First-principles data

Task: estimate the DFT (r2SCAN) result for the neutral Pb vacancy (V_Pb) (site 1 of 2) in PtNiPb₂O₆ (No. 146) (40-atom cell) (remark: not the ground state).
Answer: D(E) averaged from about 0.4 eV below to about 0.4 eV above EF 0.270 states/eV per atom, spin polarisation near the Fermi level -12.39 %, M_tot per cell 7.335 μB and max. atomic spin moment ms 1.619 μB

Task: estimate the DFT (PBEsol) result for the neutral Rh vacancy (V_Rh) in MgRh₃Zn₂O₈ (No. 166) (28-atom cell).
Answer: D(E) averaged from about 0.4 eV below to about 0.4 eV above EF 0.569 states/eV per atom

Q: What does DFT (r2SCAN) give for a neutral Al-on-Y antisite in YRhAl5 (P4/mmm) (56-atom cell)?
A: The D(E) averaged from about 0.4 eV below to about 0.4 eV above EF is 0.275 states/eV per atom.

Q: What does hybrid DFT (HSE06) give for Cd at the Au position (Cd_Au) (6-fold site) in YPdAu₄ (No. 160) (25% Cd)?
A: The D(E) averaged from about 0.4 eV below to about 0.4 eV above EF is 0.355 states/eV per atom.

Q: What does SG4 give for TaNb2N3 (P-3m1)?
A: The D(E) averaged from about 0.4 eV below to about 0.4 eV above EF is 0.204 states/eV per atom.

Task: estimate the HISS result for pentaniobium trisilicide (No. 69).
Answer: D(E) averaged from about 0.4 eV below to about 0.4 eV above EF 0.299 states/eV per atom

Task: estimate the DFT (r2SCAN) result for a neutral native Te interstitial (Teᵢ) in La₈P₃NTe₄ (No. 166) (32-atom cell).
Answer: D(E) averaged from about 0.4 eV below to about 0.4 eV above EF 0.309 states/eV per atom

Task: estimate the HISS result for Hf at the Fe position (Hf_Fe) in awaruite (Ni₃Fe) (1 in 8).
Answer: D(E) averaged from about 0.4 eV below to about 0.4 eV above EF 0.155 states/eV per atom, spin polarisation near the Fermi level 8.48 %, M_tot per cell 36.84 μB and max. atomic spin moment ms 3.677 μB

Task: estimate the DFT (PBEsol) result for the neutral Ge vacancy (V_Ge) (next to 2 Ge and 2 Sn) in ordered Sn₀.₂₅Ge₀.₇₅ (No. 25) (32-atom cell).
Answer: D(E) averaged from about 0.4 eV below to about 0.4 eV above EF 0.211 states/eV per atom

Q: What does DFT (PBEsol) give for a neutral Ba vacancy in Ba2CaMg3 (P4/mmm) (24-atom cell)?
A: The D(E) averaged from about 0.4 eV below to about 0.4 eV above EF is 0.981 states/eV per atom.

Q: What does rVV10 give for Sn4S3Se2Te3 (P3m1)?
A: The D(E) averaged from about 0.4 eV below to about 0.4 eV above EF is 0.409 states/eV per atom.

Q: What does MS-PBEl give for NaInGe (No. 216)?
A: The D(E) averaged from about 0.4 eV below to about 0.4 eV above EF is 0.094 states/eV per atom.